Calculated properties

r2SCAN meta-GGA gives CaMoC2 [P63/mmc] a volume of 13.0 Å³ per atom.
r2SCAN meta-GGA gives Ag2SbF6 [F-43m] (no spin) a volume of 19.8 Å³ per atom.
r²SCAN+rVV10 gives Rb5I4Br [P-6m2] a volume of 46.9 Å³ per atom.
r²SCAN+rVV10 gives NaLaLu2O5 [Cm] a volume of 14.9 Å³ per atom.